Simulation summary

According to optB86b-vdW, L12 TiZn3 (Pm-3m) has a density of states within about 0.2 eV of the Fermi energy of 0.773 states/eV per atom and an average v_F of 3.619 10⁵ m/s.
At the PBEsol level, the (11-20) facet of Nb2CN (P-6m2, hexagonal) (thickness t = 8.9 Å) shows a density of states within about 0.2 eV of the Fermi energy of 0.653 states/eV per atom.
At the PBE level, the (110) surface of Fe2Co (Cmme) (4.6 Å film) shows a density of states within about 0.2 eV of the Fermi energy of 1.048 states/eV per atom, a spin polarization near the Fermi level of -60.75 % and a largest local magnetic moment (spin contribution) of 2.788 Bohr magnetons.
According to PBEsol, rock-salt TiN (Fm-3m) has a density of states within about 0.2 eV of the Fermi energy of 0.403 states/eV per atom and an average v_F of 7.320 10⁵ m/s.
At the r2SCAN level, the (010) facet of Mo3Al (Immm, orthorhombic) (thickness t = 8.8 Å) shows a density of states within about 0.2 eV of the Fermi energy of 0.780 states/eV per atom.
At the r2SCAN+SOC level, a (11-20)-oriented slab of HfZr (thickness of about 10 Å, with substitution of the outermost Hf by Mg) shows a density of states within about 0.2 eV of the Fermi energy of 0.899 states/eV per atom.
According to revPBE, the (111) facet of face-centered cubic palladium (thickness t = 8.9 Å) has a density of states within about 0.2 eV of the Fermi energy of 2.229 states/eV per atom.
According to LDA, MnRhP4 (P2/m) has a density of states within about 0.2 eV of the Fermi energy of 0.319 states/eV per atom and a largest local magnetic moment (spin contribution) of 0.082 Bohr magnetons.
According to PBE, TiMoN2 (P-3m1, trigonal) (remark: doubtful) has a density of states within about 0.2 eV of the Fermi energy of 0.294 states/eV per atom.
At the r2SCAN+SOC level, the (010) facet of AuCuSb (Pmm2, orthorhombic) (thickness t = 10.5 Å) shows a density of states within about 0.2 eV of the Fermi energy of 0.342 states/eV per atom.
According to r2SCAN, the (110) facet of PbBi (P4/mmm, tetragonal) (thickness t = 5.0 Å) has a density of states within about 0.2 eV of the Fermi energy of 0.441 states/eV per atom.
According to WC, NbS (P-6m2) has a density of states within about 0.2 eV of the Fermi energy of 0.622 states/eV per atom and an average v_F of 5.643 10⁵ m/s.